Calculated properties

Crystal  Space group  System  Functional  Remark  Result
InGaZnO4  P2/m, no. 10  Zn-on-In antisite (Zn_In), Ga and Zn ordered in rows, charge +1, spin 1, on the In site with 6 O at a mean 2.19 Å, about Cs symmetry, nucleus: O with 2 Zn at 2.04 to 2.05 Å and 2 In at 2.16 to 2.22 Å, 2.61 Å from the atom with the most spin, mean of 2 alike  r²SCAN on HSE06 geometries  -  quadrupole coupling eQVzz/h of ¹⁷O -3.45 MHz; net spin on the atom (in its Voronoi cell) 0.230 electrons
baddeleyite (ZrO2)  -  O self-interstitial paired with the O self-interstitial (O_i–O_i), charge +1, spin 1/2, about C1 symmetry, nucleus: O with 1 O at 1.36 Å and 3 Zr at 2.20 to 2.39 Å, 1.36 Å from the atom with the most spin  r²SCAN on HSE06 geometries  -  quadrupole coupling eQVzz/h of ¹⁷O -15.3 MHz; net spin on the atom (in its Voronoi cell) 0.160 electrons
alpha-quartz SiO2  P3221, no. 154  Y dopant on a Si site (Y_Si), charge 0, spin 1/2, about C1 symmetry, nucleus: O with 1 Si at 1.67 Å and 1 Y at 2.59 Å, with the most spin  r²SCAN on HSE06 geometries  -  quadrupole coupling eQVzz/h of ¹⁷O -14.3 MHz; net spin on the atom (in its Voronoi cell) 0.855 electrons
zincite (ZnO)  -  Ru dopant on a Zn site (Ru_Zn), charge +3, spin 1/2, about Cs symmetry, nucleus: O with 1 Ru at 1.77 Å and 2 Zn at 2.17 Å, 1.77 Å from the atom with the most spin  PBEsol on HSE06 geometries  the sign means little, as η is near 1  quadrupole coupling eQVzz/h of ¹⁷O -3.54 MHz
hexagonal La2O3  -  vacancy on the La sublattice (V_La), charge -2, spin 1/2, about Cs symmetry, nucleus: O with 4 La at 2.36 to 2.53 Å, 2.98 Å from the atom with the most spin  r²SCAN on HSE06 geometries  this charge is never the stable one; the state is in doubt  quadrupole coupling eQVzz/h of ¹⁷O -1.17 MHz; net spin on the atom (in its Voronoi cell) 0.035 electrons
β-Ga2O3  C2/m  F on O's site next to a vacancy of Ga, charge -1, spin 1/2, on the Ga site with 4 O at a mean 1.84 Å and the O site with 3 Ga at a mean 1.91 Å, about Cs symmetry, nucleus: O with 2 Ga at 1.97 to 1.98 Å, with the most spin  r²SCAN on HSE06 geometries  -  quadrupole coupling eQVzz/h of ¹⁷O -13.7 MHz; net spin on the atom (in its Voronoi cell) 0.886 electrons
baddeleyite-type HfO2  -  Hf self-interstitial (Hf_i), charge +3, spin 1/2, about C1 symmetry, nucleus: O with 4 Hf at 2.04 to 2.22 Å, 2.04 Å from the atom with the most spin  PBEsol on HSE06 geometries  the sign means little, as η is near 1  quadrupole coupling eQVzz/h of ¹⁷O -1.50 MHz
alpha-Al2O3  R-3c  interstitial O, charge +1, spin 1/2, about C1 symmetry, nucleus: O with 4 Al at 1.87 to 2.03 Å, 3.47 Å from the atom with the most spin  r²SCAN on HSE06 geometries  -  quadrupole coupling eQVzz/h of ¹⁷O 2.19 MHz; net spin on the atom (in its Voronoi cell) 0.025 electrons
HfZrO4  Pc  Al on Hf's site, polar orthorhombic phase, Hf and Zr in alternate (001) planes, charge +1, spin 1, about C1 symmetry, nucleus: O with 1 Al at 1.88 Å and 2 Zr at 2.06 to 2.22 Å, 2.61 Å from the atom with the most spin  HSE06  a lower, rearranged state exists; the sign means little, as η is near 1  quadrupole coupling eQVzz/h of ¹⁷O -2.18 MHz; field-gradient asymmetry η 0.97
hafnon (HfSiO4)  -  hafnium–oxygen divacancy (V_Hf–V_O), charge -3, spin 1/2, about Cs symmetry, nucleus: O with 1 Si at 1.63 Å and 2 Hf at 2.12 to 2.29 Å, 3.31 Å from the atom with the most spin, mean of 2 alike  DD-PBE0 on HSE06 geometries  the sign means little, as η is near 1  quadrupole coupling eQVzz/h of ¹⁷O 3.02 MHz